Simulation summary

RbHf2S4 (space group P21/m) was studied in r2SCAN, where its modulus of rigidity (G) equals 22 GPa and its tensile modulus equals 56 GPa.

Within r2SCAN+rVV10, ordered K0.5Li0.5ScTe2 (space group R-3m, no. 166) is found to have a modulus of rigidity (G) of 23 GPa and a tensile modulus of 58 GPa.

Within r2SCAN, Zr3N2 (space group Fddd) is found to have a modulus of rigidity (G) of 94 GPa and a tensile modulus of 243 GPa.

Within PBEsol, Na2GeO3 (space group Cmc21) is found to have a modulus of rigidity (G) of 28 GPa and a tensile modulus of 72 GPa.

AgVOF4 (space group P21/c) was studied in r2SCAN, where its modulus of rigidity (G) equals 12 GPa and its tensile modulus equals 31 GPa.

Within r2SCAN+rVV10, MgCdTe2 (space group I-42d) is found to have a modulus of rigidity (G) of 13 GPa and a tensile modulus of 36 GPa.

Within r2SCAN, Sc2Nb5Ga3Al20 (space group Cmmm, no. 65) is found to have a modulus of rigidity (G) of 94 GPa and a tensile modulus of 222 GPa.

Tl(IO3)(SeO4) (space group P-1, no. 2) was studied in r2SCAN+rVV10, where its modulus of rigidity (G) equals 15 GPa and its tensile modulus equals 38 GPa.

CaFe4Si2 (space group P42/mnm) was studied in r2SCAN, where its modulus of rigidity (G) equals 52 GPa and its tensile modulus equals 134 GPa.

ZrCuGe2 (space group P4/nmm) was studied in r2SCAN, where its modulus of rigidity (G) equals 79 GPa and its tensile modulus equals 196 GPa.

Within r2SCAN, CsRh4GeSiAs (space group P4/nmm, no. 129) is found to have a modulus of rigidity (G) of 33 GPa and a tensile modulus of 86 GPa.

Within r2SCAN+U+rVV10, Cu10Al11SiO23(OH) (space group Pm, no. 6) is found to have a modulus of rigidity (G) of 62 GPa and a tensile modulus of 161 GPa.

Within r2SCAN, aluminum carbide (space group R-3c, no. 167) is found to have a modulus of rigidity (G) of 92 GPa and a tensile modulus of 226 GPa.

Within r2SCAN, Fe2Sn (space group R-3m) is found to have a modulus of rigidity (G) of 51 GPa and a tensile modulus of 133 GPa.

In14Ge6TeS28 (space group P-1) was studied in r2SCAN, where its modulus of rigidity (G) equals 19 GPa and its tensile modulus equals 47 GPa.

Within r2SCAN+rVV10, InRh12Sb10Se13 (space group P3, no. 143) is found to have a modulus of rigidity (G) of 71 GPa and a tensile modulus of 180 GPa.

Within r2SCAN, FeCoBe4 (space group F-43m, no. 216) is found to have a modulus of rigidity (G) of 159 GPa and a tensile modulus of 357 GPa.

Within r2SCAN, LiSiB6 (space group Cmce, no. 64) is found to have a modulus of rigidity (G) of 151 GPa and a tensile modulus of 349 GPa.

Mn5Ge4O18 (space group C2/m, no. 12) was studied in r2SCAN, where its modulus of rigidity (G) equals 120 GPa and its tensile modulus equals 307 GPa.

MnGe2O6 (space group Pbcn, no. 60) was studied in r2SCAN, where its modulus of rigidity (G) equals 150 GPa and its tensile modulus equals 376 GPa.

Within r2SCAN, Al3NbN4 (space group P63/mmc, no. 194) is found to have a modulus of rigidity (G) of 237 GPa and a tensile modulus of 560 GPa.

Sr2RuH6 (space group Fm-3m, no. 225) was studied in r2SCAN, where its modulus of rigidity (G) equals 35 GPa and its tensile modulus equals 85 GPa.

RuOs (space group Pmma) was studied in PBEsol, where its modulus of rigidity (G) equals 249 GPa and its tensile modulus equals 616 GPa.

Within r2SCAN, Li4Ba2CaSi2N6 (space group C2/m) is found to have a modulus of rigidity (G) of 52 GPa and a tensile modulus of 131 GPa.